Computed values

Within DD-RSH-CAM, zinc-site hafnium in IGZO (No. 160) (remark: a further charge may be stable) is found to have a maximum stable charge state, q_max of 2 e and a lower limit of the stable charge states of 0.00 e.
the elementary step Hf(HI)(NH)* → Hf(NH)* + HI* on HfN(100) with mixed Hf/N termination was studied in harmonic transition-state theory on RPBE//rev-vdW-DF2 (remark: the program warned about an electronic state; freeing the products takes more than this barrier; a reactant or product has no intact minimum; further bonds break past the saddle), where its log10(kf/s⁻¹) at 200 °C equals 7.5, its log10(kf/s⁻¹) at 300 °C equals 8.4 and its log10(kf/s⁻¹) at 400 °C equals 9.0.
Within LDA, a 5-layer stack of BN in Ab Ca Ab Bc Cb stacking (sites lettered from the bottom, anions in capitals) (remark: not checked against measurements) is found to have a fixed lattice constant (a = a_monolayer) of 2.489 Å, a potential step ΔV (upper minus lower vacuum) of 146.2 mV and a vertical 2D polarization (up is positive) of 1.294 pC/m.
a free-standing (001) film of 6 cation layers cut from polar orthorhombic (Pca21) ZrO2 (polar axis c, at -3% biaxial strain, bare, faces named by its polarization as cut) was studied in r²SCAN+rVV10 (remark: not checked against measurements; the film left that phase as it relaxed, and what it became depends on the search), where its mean bond length of oxygen with 2 cation neighbours on the positively polarised face equals 2.02 Å, its mean QTAIM charge of O with 2 nearest-neighbour cations at the polarisation's positive face equals -1.26 e, its mean bond length of oxygen with 4 cation neighbours on the positively polarised face equals 2.24 Å and its mean QTAIM charge of O with 4 nearest-neighbour cations at the polarisation's positive face equals -1.33 e.